Calculated properties

At the DFT-HSE06 level, Cl replacing N in wurtzite AlN (in the q = +2 charge state) shows an on-site force constant of Cl along the softest direction of 9.8 eV/Å², a Cl self-force constant in the principal direction of intermediate stiffness of 11.6 eV/Å² and an on-site force constant of Cl along the stiffest direction of 11.6 eV/Å².
At the r2SCAN with HSE06 band edges + a polaron self-interaction correction level, H replacing O in macedonite (PbTiO3) (site 1b, first coordination shell 1 × Ti, average site–Ti distance 1.76 Å) (remark: this method missed its lab check on levels) shows a zero-phonon line energy E_ZPL for capture of a hole by the defect with charge 0 of 2.60 eV, a Franck–Condon relaxation energy on hole trapping by the 0 charge state of 0.75 eV, an average vibrational quantum for hole capture by a center of charge 0 of 89 meV, a lower-bound estimate of the Huang–Rhys parameter S for hole trapping in charge state 0 of 8.4, a crossing-point barrier for nonradiative multiphonon hole capture by the center in charge state 0 of 1.13 eV and a luminescence band width at 300 K for capture of a hole by the defect with charge 0 of 0.63 eV.
At the DD-PBE0 on HSE06 geometries level, a Cu substitutional in diamond (C) (charge -2, spin 1/2, about Cs symmetry, nucleus: C with 3 C at 1.48 to 1.50 Å and 1 Cu at 1.78 Å, 1.78 Å from the atom with the most spin, mean of 2 alike) shows an isotropic ¹³C hyperfine coupling constant of 5.75 MHz, a b(¹³C) (where A∥ = a + 2b) of 7.55 MHz and an atomic spin population (Voronoi partitioning) of 0.055 electrons.
According to ωB97M-V//PBE0-D3(BJ), the gas-phase reaction Ta(CH3O)5 → Ta(CH3O)3(HCHO) + CH3OH (remark: this method missed its lab check on main-group barriers) has an activation enthalpy ΔH‡ at 298 K, one step of 190.7 kJ mol⁻¹.
According to DFT-r2SCAN, the Ir adatom on fcc Ir(311) (larger supercell (165 sites), unreconstructed surface) (remark: this method missed its lab check; uses lower magnetic states in which it wasn't relaxed) has a migration barrier parallel to [0-11] of 1.04 eV and a migration barrier across [0-11] of 1.62 eV.
At the RPBE ΔSCF on r2SCAN+rVV10 geometries level, a C atom (in C6H5CoO; bonded to H, 2 C and Co; one of 5 alike) of the adsorbed product of the step CoCp(CO)2 → Co(C5H5)(CO)* + CO* on bare Rh(111) surface (surface concentration Γ = 1.01 nm⁻²) (remark: not checked against measurements; the product may have lower forms; a charge-transfer final state, so the main line may lie higher) shows a core-level C 1s binding-energy shift (relative to C bonded to H, 2 C and Co in gaseous CoCp(CO)2, after adding the adsorbate-free surface's work function) of -1.44 eV.
At the PBEsol ΔSCF on r2SCAN geometries level, a N antisite on the Si site in β-Si3N4 (charge -3, atom: Si with 5 N at 1.70 to 1.89 Å, 1.9 Å from the defect) (remark: such values missed their lab check; the frozen core may make Si's shifts 10 to 20% too large) shows a Si 2p core-level binding energy shift from the defect-free crystal of -2.05 eV.
At the r2SCAN with HSE06 band edges level, Ba replacing C in beta-SiC (under the most favourable growth conditions for the dopant, Δμ_Ba = -0.74 eV and Δμ_C = -0.28 eV relative to the elemental phases) (remark: not converged with the cell's size; not checked against measurements) shows a defect formation energy at the valence band maximum (q = +2) of 9.05 eV, a defect formation energy at the valence band maximum (q = +1) of 10.76 eV and a formation energy ΔE_f with the Fermi level at the center of the bandgap of 11.28 eV.
At the PBE0-D3(BJ)//ωB97X-D3(BJ) level, gaseous Ni(OH)(Me-amd) (name: (N,N'-dimethylacetamidinato)(hydroxo)nickel) (remark: not checked against measurements) shows a vertical ionization energy of 7.60 eV.
At the RPBE + harmonic transition-state theory on rescaled rev-vdW-DF2 geometries and vibrations level, inward migration of boron at the Co/Si-terminated (100) surface of CoSi (B coverage 1.3 × 10¹⁴ cm⁻², on-surface → subsurface (to 2.15 Å depth), lowest-energy site for each) (remark: not checked against measurements; run without spin, though it may be magnetic) shows a lg(k/s⁻¹) at 200 °C of 6.5, a lg(k/s⁻¹) at 300 °C of 7.6 and a lg(k/s⁻¹) at 400 °C of 8.4.
According to ωB97M-V without VV10//ωB97X-D3(BJ), gaseous GeF2(OH)2 (name: difluorodihydroxygermane) (remark: not checked against measurements) has a static isotropic electronic polarizability α_iso of 5.36 Å3.
According to PBE0-D3(BJ) on r2SCAN+rVV10 geometries, one Cl2 molecule in densified a-SiO2 (most stable site in a single supercell, center 2.75 Å from the nearest unperturbed host atom, shortest guest–host distance d(Cl–O) = 2.80 Å) (remark: not checked against measurements; the glass is a bond-switching model; for the intact gas, which may also react with the glass) has an E_sol (vs. free gas, < 0 if bound) of -0.03 eV.
At the PBE0-D3(BJ)//ωB97X-D3(BJ) level, the gas-phase dissociative electron attachment e⁻ + TeCl(NMe2) → Te(NMe2) + Cl⁻ (remark: not checked against measurements) shows a 0 K thermochemical limit for the reaction of -0.78 eV.
According to DFT-r2SCAN, the Σ7 (321)[-111] symmetric tilt grain boundary in rock-salt ZrN (remark: not checked against measurements) has a specific grain boundary energy of 2.293 J/m^2 and a grain boundary expansion (excess volume per unit area) of 0.50 Å.
According to HSE06 on r2SCAN+rVV10 geometries, Y_Zr–V_O pair at the 180° (010) DW in polar o-phase ZrO2 (Pca2_1) (with tetragonal displacements inverted across the wall and no slip of the polar layers, giving local Pbca order, defect associate of charge +1 occupying (0, 0, 0) and (-0.25, -0.25, 0.25) in reduced coordinates of the nonpolar parent, 3-fold coordinated oxygen site, 54 Å² of wall per associate) (remark: not checked against measurements; uncorrected for its images' field, which can attract the wall; the defect changes its form as the wall passes) has a magnitude of ΔE between the domains on either side of the wall of 0.002 eV.
At the B3LYP-D4/C-PCM level, the intermediate in the aqueous cleavage of the Si-O bond of Si(NH2)3-OSiH3 (a cluster model of silicon oxynitride) by F⁻ (3 further explicit waters, etchant at 1 mol/L, associative path; at this point: adduct) shows a Si–O_LG distance (LG: leaving group) of 1.777 Å, an interatomic distance between Si and F in the new bond of 1.770 Å and an angle between the newly bound group and the leaving group at the reaction center of 180 deg.